Calculated properties

Q: What does DFT (PBEsol) give for tetragonal TiAl₂Si (space group #119)?
A: The lowest optical phonon at the zone centre (negative if imaginary) is 208.8 cm⁻¹.

Task: estimate the DFT (PBEsol) result for trigonal ScGaCu₂O₄ (space group #164) (superlattice with a 1 + 1 repeat).
Answer: shear modulus (Hill average) 50.15 GPa, Young's modulus (Hill average) 135.7 GPa, highest zone-centre vibration of the computed cell 743.8 cm⁻¹, Poisson's ratio (Hill average) 0.353, longitudinal speed of sound in a polycrystal 6.401 km/s and transverse speed of sound in a polycrystal 3.052 km/s

Q: What does SG4 give for tetragonal Sc₆Ir₃RuTl₂ (space group #107)?
A: The volume is 18.3 Å³/atom.

Q: What does r²SCAN+D4 give for orthorhombic Zn₄SeTe₃ (space group #25)?
A: The energy of formation is -0.61 eV/atom.

Q: What does PBEsol+SOC give for Ca2MnO3 (space group Immm)?
A: The net moment is 0.54 μB/atom.

Task: estimate the HSE06 hybrid DFT result for rhombohedral TlSbF₆ (space group #148) (remark: without LO-TO splitting).
Answer: top optical phonon 638 cm-1

Q: What does DFT (PBEsol) give for orthorhombic LaGa₃ (space group #59) (remark: without LO-TO splitting)?
A: The top optical phonon is 192 cm-1.

Task: estimate the HISS+SOC result for trigonal Tl₂PbCl₆ (space group #164).
Answer: calculated band gap 3.18 eV